First-principles data

According to LDA (VWN), manganese disilicide [#180] has an average DOS within approximately ±0.2 eV of the Fermi level of 0.513 states/eV per atom, a spin polarisation of the electronic states near the Fermi level of 39.17 % and a largest on-site spin moment of 1.027 μ_B.
According to HSE06, Mg₅CdO₆ [#164] (on the lattice of Mg5ZnO6) has a computed Eg^dir of 4.522 eV.
According to BEEF-vdW, Ta3Rh5 [Cmmm] (-1.6% biaxial strain in the (001) plane) has a volume of 15.5 Å³/atom.
At the SevenNet-0 (machine-learned potential) level, Ta4C3O [Pm-3m] shows an enthalpy of formation of -0.77 eV per atom.